{"compound": "alpha-cristobalite SiO2 (101) surface carrying 4.9 × 10¹⁴ single silanols/cm²", "system": "band of the O-H stretch of weakly hydrogen-bonded OH bonded to Si (the lower in wavenumber of 2 such; one mode per cell) at the reacting site before the step O-HfI3* + H → O-HfI2* + HI (earlier: HfI4 binds at O-H and loses I as HI), in-plane cell area of 1.6 nm²", "method": "r2SCAN+rVV10", "average bond length for the stretching mode [Å]": 0.969, "bond-parallel Cartesian force constant k∥ between the two bonded atoms [eV/Å²]": 44.8, "d(H···I) [Å]": 2.60}
{"compound": "(111)-oriented bixbyite In2O3 with a hydroxylated surface (bridging OH: 3.4 nm⁻²)", "system": "band of the O-H stretch of hydrogen-bonded OH bonded to three In (one mode per cell) at the reacting site after the step O-H* + HfCl4 → O-HfCl3* + HCl, in-plane cell area of 1.8 nm²", "method": "PBEsol", "remark": "the product may have lower forms", "average bond length for the stretching mode [Å]": 0.994}
{"compound": "bare Ru(0001)", "system": "band of the symmetric Ru-O stretch of O bonded to three Ru (the higher in wavenumber of 2 such; one mode per cell) at the reacting site after the step RuO4 → RuO3* + O*, 1.0 nm² cell", "method": "rev-vdW-DF2", "remark": "the product may have lower forms", "average bond length for the stretching mode [Å]": 1.990}
{"compound": "(OH + H)/AlN(10-10) at full coverage (one OH atop each surface Al, one H atop each surface N)", "system": "band of the Al-O stretch of OH bonded to Al and Hf (one mode per cell) at the reacting site after the step O-H* + HfCl4 → O-HfCl3* + HCl, in-plane cell area of 0.9 nm²", "method": "PBEsol", "remark": "the product may have lower forms", "average bond length for the stretching mode [Å]": 1.781}
{"compound": "amorphous InGaZnO4 surface model (OH coverage = 6.9 nm⁻²)", "system": "band of the O-C stretch of CH2 bonded to C and O (mixed with the C-C stretch of CH3 bonded to C; 2 modes per cell) at the reacting site after the step O-H* + Si(OEt)4 → O-Si(OEt)3* + EtOH, in-plane cell area of 1.2 nm²", "method": "rev-vdW-DF2", "remark": "one small patch, and a learned potential made the glass; the product may have lower forms", "average bond length for the stretching mode [Å]": 1.449}
{"compound": "clean GaN(10-10) slab", "system": "band of the symmetric N-C stretch of CH3 bonded to N (4 modes per cell) at the reacting site after the step Hf(NMe2)4 → Hf(NMe2)3* + NMe2*, in-plane cell area of 1.0 nm²", "method": "PBEsol", "remark": "the product may have lower forms", "average bond length for the stretching mode [Å]": 1.461}
{"compound": "hydroxylated m-ZrO2(-111) (4.5 μ-OH per nm²)", "system": "band of the Hf-Cl stretch of Cl bonded to Hf (one mode per cell) at the reacting site after the step O-HfCl3* + H2O → O-HfCl2(OH)* + HCl (earlier: HfCl4 binds at O-H and loses Cl as HCl), in-plane cell area of 1.3 nm²", "method": "PBEsol", "remark": "the product may have lower forms", "average bond length for the stretching mode [Å]": 2.378}
{"compound": "Ge(111) with 100% of its topmost atoms present as Ge–H (one H each)", "system": "band of the Ge-H stretch of GeH bonded to three Ge (5 modes per cell) at the reacting site before the step Ge-H* + SiMe3(NMe2) → Ge-SiMe3* + HNMe2, in-plane cell area of 1.2 nm²", "method": "PBEsol", "average bond length for the stretching mode [Å]": 1.553}